First-principles data

We ran RPBE on an ordered alloy with O on 1 of 8 N sites in AlN (P63mc) (wurtzite structure, neutral Al8N7O cell of symmetry P1) (remark: may be of another magnetic state; a metastable form, as the cell has a lower one with no load) and found that its mean lattice constant a (of the host's cell) is 3.152 Å and its mean lattice constant c (of the host's cell) is 5.122 Å.
When a periodically ordered alloy containing 1 Pb_Mo per 16 Mo lattice sites in Mo (Im-3m) (Mo15Pb (Pm-3m), neutral cell) is calculated with DFT (PBEsol), the mean lattice constant a (of the host's cell) is 3.158 Å.